{"formula": "monoclinic Cu2TiO4", "sg": "P2/m", "xc": "r2SCAN+U+rVV10", "largest site-resolved magnetic moment [μB]": 0.66, "magnetisation μ0M [T]": 0.00, "ferromagnetic stabilization energy relative to the lowest competing magnetic order [meV per magnetic atom]": -41}
{"formula": "monoclinic NiCoSnO5", "sg": "P21/c", "xc": "r2SCAN+U+rVV10", "computed bandgap energy [eV]": 0.1}
{"formula": "triclinic CuGe2O5", "sg": "P1", "xc": "DFT-r2SCAN", "cell volume per atom [Å³ per atom]": 10}
{"formula": "BaCl2", "sg": "P-62m", "xc": "DD-RSH-CAM with spin-orbit coupling", "computed DD-RSH-CAM minimum direct gap minus fundamental gap [eV]": 0.00}